Simulation summary

At the r²SCAN level, LiYMgPt [F-43m, cubic] shows a mass per unit volume of 6.82 g/cm3, an E_compound − E_competing phases of 75 meV atom⁻¹, a cohesive energy per atom of 3.95 eV/atom and a DOS at E_F of 0.88 per eV per atom.
According to r²SCAN, CuAu3 [Pm-3m, cubic] (spin-unpolarized) has a mass per unit volume of 16.86 g/cm3, a cohesive energy per atom of 3.56 eV/atom and a DOS at E_F of 0.302 per eV per atom.
At the r²SCAN level, ScZrAsTe [P63mc, hexagonal] shows a mass per unit volume of 6.23 g/cm3, a cohesive energy per atom of 5.09 eV/atom and a DOS at E_F of 0.304 per eV per atom.
At the GGA-PBE level, Ca(BF4)F [C2/c, monoclinic] shows a mass per unit volume of 2.05 g/cm3 and a cohesive energy per atom of 5.32 eV/atom.
According to r2SCAN+rVV10, NbO2Cl [I4] (no spin) has a mass per unit volume of 3.37 g/cm3 and a cohesive energy per atom of 5.87 eV/atom.
At the r²SCAN level, SrCeN2 [Pmmn] shows a mass per unit volume of 6.18 g/cm3, an E_compound − E_competing phases of 16 meV atom⁻¹ and a cohesive energy per atom of 5.22 eV/atom.
According to r²SCAN, LaVSb3 [Pbcm, orthorhombic] has a mass per unit volume of 7.02 g/cm3, an E_compound − E_competing phases of 7 meV atom⁻¹, a cohesive energy per atom of 3.98 eV/atom and a DOS at E_F of 0.40 per eV per atom.
At the r2SCAN+rVV10 level, TlCoMn3O8 [R-3m] shows a mass per unit volume of 5.07 g/cm3, an E_compound − E_competing phases of 26 meV atom⁻¹ and a cohesive energy per atom of 4.90 eV/atom.
At the GGA-PBE level, lithium telluride (Li2Te) [P4/nmm, tetragonal] shows a mass per unit volume of 3.64 g/cm3, an E_compound − E_competing phases of 55 meV atom⁻¹ and a cohesive energy per atom of 2.87 eV/atom. Experiment gives Li2Te (Fm-3m) a cohesive energy of 2.97 eV per atom (heats of formation). Experiment gives Li2Te (fluorite, Fm-3m) a density of 3.39 g/cm³ (X-ray).
According to r2SCAN+rVV10, Pb2Cu(OH)4Cl2 [P4mm, tetragonal] has a mass per unit volume of 5.51 g/cm3, an E_compound − E_competing phases of 3 meV atom⁻¹ and a cohesive energy per atom of 3.78 eV/atom. Experiment gives it a density of 5.41 g/cm³ (diaboleite, calculated from unit cell, X-ray).
At the r²SCAN level, NdPd4Sb12 [Im-3] shows a mass per unit volume of 7.71 g/cm3, an E_compound − E_competing phases of 105 meV atom⁻¹ and a DOS at E_F of 0.60 per eV per atom.
According to r2SCAN+rVV10, LaAcF6 [Pmmn, orthorhombic] has a mass per unit volume of 6.97 g/cm3, an E_compound − E_competing phases of 21 meV atom⁻¹ and a cohesive energy per atom of 6.25 eV/atom.
At the r²SCAN level, Th2GeO6 [Ccce, orthorhombic] shows a mass per unit volume of 8.74 g/cm3, an E_compound − E_competing phases of 21 meV atom⁻¹ and a cohesive energy per atom of 7.03 eV/atom.
At the r2SCAN+U level, Li2CrO3 [Fdd2, orthorhombic] shows a mass per unit volume of 3.76 g/cm3 and an E_compound − E_competing phases of 24 meV atom⁻¹.
According to r²SCAN, V3Cr2OsSi2 [Pmm2, orthorhombic] (spin-unpolarized) has a mass per unit volume of 8.50 g/cm3, a cohesive energy per atom of 5.24 eV/atom and a DOS at E_F of 0.60 per eV per atom.
According to r2SCAN+rVV10, GdClF [R3m, rhombohedral] has a mass per unit volume of 5.74 g/cm3, an E_compound − E_competing phases of 210 meV atom⁻¹ and a cohesive energy per atom of 5.16 eV/atom.
At the r²SCAN level, Y2Ni11Be6 [R-3m] shows a mass per unit volume of 6.80 g/cm3, an E_compound − E_competing phases of 110 meV atom⁻¹, a cohesive energy per atom of 4.64 eV/atom and a DOS at E_F of 0.68 per eV per atom.
According to r2SCAN+rVV10, RbBeAs [P21/m, monoclinic] has a mass per unit volume of 3.41 g/cm3 and a cohesive energy per atom of 3.11 eV/atom.
At the GGA-PBE level, tetragonal lanthanum fluoride selenide shows a mass per unit volume of 6.28 g/cm3, an E_compound − E_competing phases of -5 meV atom⁻¹ and a cohesive energy per atom of 5.66 eV/atom.
At the r²SCAN level, LiV3O6(TeO3)2 [P-1, triclinic] shows a mass per unit volume of 4.39 g/cm3, an E_compound − E_competing phases of -3 meV atom⁻¹ and a cohesive energy per atom of 5.04 eV/atom.
At the r²SCAN level, LaTiGe [P4/nmm, tetragonal] shows a mass per unit volume of 6.02 g/cm3 and a DOS at E_F of 0.84 per eV per atom.
According to r²SCAN, Li3CuW2O8 [R-3m, rhombohedral] has a mass per unit volume of 6.28 g/cm3, an E_compound − E_competing phases of 66 meV atom⁻¹ and a cohesive energy per atom of 5.52 eV/atom.
According to r²SCAN, NaScSe2 [R-3m, rhombohedral] has a mass per unit volume of 4.08 g/cm3, an E_compound − E_competing phases of -137 meV atom⁻¹ and a cohesive energy per atom of 4.38 eV/atom.
At the r²SCAN level, CeAu2Sn [Fm-3m, cubic] shows a mass per unit volume of 11.89 g/cm3, an E_compound − E_competing phases of 12 meV atom⁻¹, a cohesive energy per atom of 4.22 eV/atom and a DOS at E_F of 0.52 per eV per atom.